When an O vacancy with added 2 H near the interface of amorphous SiO2 on amorphous InGaZnO4 (model 2) (0.4 Å into the amorphous SiO2 from interface 1) is calculated with HISS (remark: one site in one model; includes a wider rearrangement of the stack; the passivant doesn't stay bonded at the defect; an unsure charge correction; its depth differs with its charge; not checked against measurements), the binding energy (positive if bound) relative to 2 free H atoms (Fermi level at the VBM of amorphous InGaZnO4) is 11.89 eV and the binding energy (positive if bound) relative to 2 free H atoms (Fermi level at mid-gap of amorphous InGaZnO4) is 8.34 eV. We ran r2SCAN+rVV10 on the reaction Ga(CH3)3(g) + H* → Ga(CH3)2* + CH4(g) (exchange with a surface group; the molecule's C atom bonds to the surface group's H atom, and the rest of the molecule stays on the surface) at a surface P atom on H-covered InP(001)-2×2 (one H on each dimer, 1.39 nm² cell) and found that its zero-point correction to the activation barrier (from the adsorbed state) is -0.06 eV, its zero-point correction to the transition-state energy (relative to the separated reactants) is -0.02 eV, its zero-point correction to the adsorption energy before reaction is 0.04 eV and its zero-point correction to the reaction energy (from the separated reactants to the separated products) is 0.06 eV.